Simulation summary

[r2SCAN] plutonium silicide (PuSi) (Pnma), (101) surface plane: vacuum work function = 2.30 eV
[r2SCAN] iridium gallium germanide (Ir2GaGe2) (P-3m1), (0001) surface plane: surface energy per unit area = 0.93 J/m²
[r2SCAN] barium tin osmium oxide (Ba4Sn11OsO16) (P1): formation energy = -1.71 eV per atom
[r2SCAN] GaCuOSe (P21/c): ρ_calc = 5.39 g/cm3, energy relative to competing phases = 100 meV/atom, E_coh per atom = 4.03 eV per atom
[r2SCAN] Ru2NbAl (Fm-3m): G = 135 GPa, modulus of elasticity in tension = 342 GPa
[r2SCAN+rVV10] indium aluminum selenide (InAlSe3) (P61): ρ_calc = 4.74 g/cm3, energy relative to competing phases = -13 meV/atom, E_coh per atom = 3.75 eV per atom
[HSE06] potassium platinum sulfide (KPt2S3) (P-3m1): theoretical Eg (direct) = 2.27 eV, theoretical band-gap energy (incl. SOC) = 2.13 eV
[DD-r2SCANH with spin-orbit coupling] yttrium scandium nitride (Y2ScN3) (P-3m1): difference between the lowest direct and fundamental band gaps (E_dir − Eg) in DD-r2SCANH = 0.59 eV
[r2SCAN] Hf2Nd2O7 pyrochlore: ρ_calc = 8.28 g/cm3, energy relative to competing phases = -64 meV/atom; vs experimental value: density 8.38 g/cm³
[r2SCAN] Fe-Co compound Fe3Co7 (P4/mmm), (103) surface plane: vacuum work function = 4.39 eV
[r2SCAN+U] silver copper iron oxide (Ag2CuFeO4) (P2/m): ρ_calc = 6.74 g/cm3, density of states at the Fermi energy = 0.335 per eV per atom
[r2SCAN] Zr3TiN4 (Pm-3m): formation energy = -1.89 eV per atom